Computed values

clean Si(001)-2×1, band of the Ge-B stretch of BH2 bonded to Ge (one mode per cell) at the reacting site after the step BH3(g) → BH2* + H* (at neighbouring atoms of two dimers in one row (bare Si and bare Ge)), 2.4 nm² cell / r²SCAN+rVV10 (remark: not checked against measurements; this method's intensities are noisy on Si and Ge, and weak ones by twofold or more; the product may have lower forms) / IR intensity per cell with the field normal to the surface 2.0 km/mol
hydroxylated (101) face of α-cristobalite SiO$_{2}$ with 4.9 OH nm⁻² present as single silanols, band of the symmetric Si-Cl stretch of Cl bonded to Si (mixed with the motion of the slab's own bonds; skeletal bend at Si bonded to three Cl and O; one mode per cell) at the reacting site after the step O-H* + Si(nPr)Cl3 → O-SiCl3* + C3H8, 1.6 nm² surface cell / rev-vdW-DF2 (remark: not checked against measurements; the product may have lower forms; less sure, as it couples to atoms that were held) / IR intensity per cell with the field normal to the surface 29 km/mol